{"compound": "P42/mnm TaO2(100) on Fm-3m K2Te(111)", "method": "r2SCAN+rVV10 with HSE06 band edges", "remark": "this method failed a lab check: a barrier's change between two metals on one substrate", "φ_Bn [eV]": 0.798, "φ_Bp [eV]": 1.98}
{"compound": "Ti2Ni8IrPtAl4", "space_group": "P4/mmm", "method": "r2SCAN meta-GGA", "theoretical E_g [eV]": 0.00}
{"compound": "Fm-3m Ag(111)/R-3c AlF3(01-12) junction", "method": "r2SCAN+rVV10", "remark": "this method failed a lab check: work of separation", "work of separation [J m-2]": 0.358}
{"compound": "film of I4/mmm MoSi2(001) on P6_3mc GaN(10-10)", "method": "r2SCAN+rVV10 with HSE06 band edges", "remark": "this method failed a lab check: a barrier's change between two metals on one substrate", "φ_Bn [eV]": 0.864, "φ_Bp [eV]": 2.34}
{"compound": "ZrNi2RuBe2", "space_group": "Cmmm", "method": "r2SCAN meta-GGA", "energy released on reaction with solid magnesium [eV per Mg atom]": 0.00, "first-step mass gain due to Mg uptake [%]": 0.0}
{"compound": "I4/mmm Na2HgO2(001)/P6_3/mmc InSe(0001) heterojunction", "method": "r2SCAN+rVV10 with HSE06 band edges", "valence band offset (Na2HgO2 relative to InSe) [eV]": 0.617, "conduction band offset (Na2HgO2 relative to InSe) [eV]": 2.29}
{"compound": "P63mc CdSe(0001)B on R-3m Ca2AsI(0001), fit 2", "method": "r2SCAN+rVV10 with HSE06 band edges", "valence band offset (CdSe relative to Ca2AsI) [eV]": -0.538, "conduction band offset (CdSe relative to Ca2AsI) [eV]": -1.19}
{"compound": "Pm-3m BaZrO3(100) on Fm-3m CrN(100)", "method": "r2SCAN+rVV10", "work of separation [J m-2]": 2.81, "closest atomic contact across the interface [Å]": 2.13, "interface dipole [eV]": -1.57}
{"compound": "Fm-3m LiBr(110) on Cmce BaSiN2(010), fit 2", "method": "r2SCAN+rVV10 with HSE06 band edges", "valence band offset (LiBr relative to BaSiN2) [eV]": -2.33, "conduction band offset (LiBr relative to BaSiN2) [eV]": -0.336}
{"compound": "P2/c GdTaO4(010)/I4_1/a SrWO4(112) heterojunction", "method": "r2SCAN+rVV10 with HSE06 band edges", "remark": "4f levels left out", "valence band offset (GdTaO4 relative to SrWO4) [eV]": 0.256, "conduction band offset (GdTaO4 relative to SrWO4) [eV]": -0.0913}
{"compound": "interface between SrSi and Si(100)", "method": "r2SCAN meta-GGA", "interfacial energy σ [J m-2]": 0.560}
{"compound": "P-3m1 Zr5Te6(11-20)/P2_1/m Nb2Se3(10-1) junction", "method": "r2SCAN+rVV10", "work of separation [J m-2]": 1.11, "closest atomic contact across the interface [Å]": 2.71, "contact potential [eV]": -1.18}